Simulation summary

initially bare 4H-SiC(11-20) after adsorption of 0.9 S per nm², lateral cell area of 1.07 nm²
functional: r2SCAN+rVV10
initial mean Bader charge of surface Si later bonded to 1 added S: 2.76 e
mean QTAIM (Bader) atomic charge of surface Si in the modified surface, 1 added S attached: 2.76 e
average backbond length to C before the modification for surface Si bound to 1 of the added S (intact backbonds only): 1.796 Å
mean bond distance from surface Si carrying 1 added S to its back-bonded C neighbors, intact bonds, after modification: 1.854 Å